Computed values

Q: What does r2SCAN give for a neutral native nitrogen interstitial in Hf₅CrN₆ (P2/m) (24-atom simulation cell)?
A: The density of states within about 0.4 eV of the Fermi energy is 0.259 states/eV per atom, the spin polarization near E_F is -10.91 % and the cell spin magnetic moment is 4.577 Bohr magnetons.

Task: estimate the HISS result for P substituting for B in Ni3Zn2B (C2/m) (1 in 6).
Answer: density of states within about 0.4 eV of the Fermi energy 0.271 states/eV per atom

Q: What does HSE06 give for La₄Fe₂AlGaC₂ (I4/mmm)?
A: The density of states within about 0.4 eV of the Fermi energy is 0.556 states/eV per atom, the spin polarization near E_F is 15.25 % and the maximum spin magnetic moment on a single atom is 2.858 Bohr magnetons.

Q: What does LDA give for gold on the platinum site in L12 Fe₃Pt (Pm3̄m) (1 out of 8)?
A: The density of states within about 0.4 eV of the Fermi energy is 1.348 states/eV per atom, the spin polarization near E_F is -29.02 %, the cell spin magnetic moment is 64.39 Bohr magnetons and the maximum spin magnetic moment on a single atom is 2.622 Bohr magnetons.

Q: What does r2SCAN+rVV10 give for a neutral Bi vacancy in Sc2Cu2Bi (P4/mbm) (30-atom cell)?
A: The density of states within about 0.4 eV of the Fermi energy is 0.570 states/eV per atom.

Q: What does MS-PBEl give for calcium nickel nitride (P4₂/mmc)?
A: The density of states within about 0.4 eV of the Fermi energy is 0.469 states/eV per atom.

Task: estimate the r2SCAN+D3(BJ) result for chlorine on the oxygen site (site 3 of 3) in Ru₂O₅ (C2/c) (1 out of 20).
Answer: density of states within about 0.4 eV of the Fermi energy 0.618 states/eV per atom

Task: estimate the HSE06 result for In₂AlN₂As (P3m1).
Answer: density of states within about 0.4 eV of the Fermi energy 0.060 states/eV per atom

Q: What does HSE06 give for silver on the tin site in alpha-tin monoxide (1 out of 16)?
A: The density of states within about 0.4 eV of the Fermi energy is 0.085 states/eV per atom.

Q: What does PBEsol give for neutral argon at an interstitial site in MgIn₉Ga₂ (P4/mmm) (24-atom simulation cell)?
A: The density of states within about 0.4 eV of the Fermi energy is 0.402 states/eV per atom.

Q: What does HSE06 give for copper on the nickel site in NiGa₅ (I4/mcm) (1 out of 4) (remark: doubtful)?
A: The density of states within about 0.4 eV of the Fermi energy is 0.194 states/eV per atom.

Q: What does PBEsol give for Pt₇PdGe₂Si₆ (Pm)?
A: The density of states within about 0.4 eV of the Fermi energy is 0.263 states/eV per atom.